DFT results

Compound & Space group & System & Functional & Remark & Result \\
\hline
NbSe2 & Cm & Sb substituting for Se (site 2 of 2), 1 in 24 & optB88-vdW & doubtful: it includes the strain energy of another functional's geometry & substitution energy 1.9 eV \\
Sc8C2N3 & C2/m, #12 & substitutional P impurity at the C site, 1 in 4 & hybrid DFT (HSE06) & - & density of states within about 0.4 eV of the Fermi level 0.329 states/eV per atom \\
LaSc2In3(110) surface & P4/mmm, #123 & 10.2 Å film & DFT (PBEsol) & - & surface energy 1.0 J/m2 \\
Tl2TiFCl4 & P4/mmm, #123 & neutral Cl vacancy, 32-atom cell, from the pure elements & DFT (PBEsol) & - & formation energy 3.1 eV \\
WC-type zirconium monotelluride & - & substitutional Sc impurity at the Zr site, 1 in 18 & DFT (PBEsol) & - & substitution energy -0.4 eV \\
Ru2Co2NiAl5(010) surface & Amm2, #38 & 8.1 Å film & DFT (r2SCAN) & - & density of states within about 0.2 eV of the Fermi level 0.471 states/eV per atom; spin polarisation near the Fermi level 14.74 %; largest spin moment on one atom 1.423 μB \\
Li2AcBS4(100) surface & I-42m, #121 & 9.5 Å film & DFT (r2SCAN) & - & calculated band gap 2.4 eV \\
Co3PtNi2 & - & (100) film, about 11 Å thick (on the ordered crystal's own axes) & HISS & doubtful: the k-mesh, or the interpolation on it, may be too coarse & work function 4.2 eV \\